{"compound": "Si(111):Cl (1 Cl on each outermost Si)", "system": "recoil ejection of SiCl from the surface, kick 25° from the outward normal at a random open azimuth to the group SiCl as a whole, which has 3 Si-Si bonds to the surface and whose Si lies 2.06 Å below the highest atom, 1.15 nm² cell at 0 K", "method": "RPBE on r2SCAN geometries", "remark": "the same calculation in r2SCAN missed its lab check on differences between elements' cohesive energies", "frozen-geometry removal energy E_rem of neutral SiCl [eV]": 5.08}